Simulation summary

HSE run on CaMg2CdO4 (Cmmm) finished: excess enthalpy over a mechanical mixture of Cmmm CaMg3O4 and Cmmm CaCd3O4 = 92.99 meV atom⁻¹, orientationally averaged effective hole mass (harmonic average) = 0.892 m0